| Compound | Method | Remark | Energy barrier E_b for crossing the membrane from the physisorption well [eV] |
|---|---|---|---|
| one Xe atom on free-standing monolayer h-BN with a 13-atom hole (the three rings about one B) whose 9 rim atoms each carry one H | HSE06-D3(BJ) on r2SCAN+rVV10 geometries | r2SCAN+rVV10 missed its lab check on the few such cases measured; partly strain, at r2SCAN+rVV10's lattice constant | 0.10 |
| one NH3 molecule on free-standing monolayer h-BN with a 13-atom hole (the three rings about one B) whose 9 rim atoms each carry one H | HSE06-D3(BJ) on r2SCAN+rVV10 geometries | r2SCAN+rVV10 missed its lab check on the few such cases measured; partly strain, at r2SCAN+rVV10's lattice constant | 0.056 |